Simulation summary

SiH4 adsorbed on hydroxylated anatase TiO2(001), with 4.7 terminal OH per nm², coverage 0.78 per nm², intact by r2SCAN+rVV10 (remark: the real surface's reconstruction is left out) → shortest nonbonded distance from adsorbate H to surface Ti 3.23 Å, largest change in Si-H bond length on adsorption 0.004 Å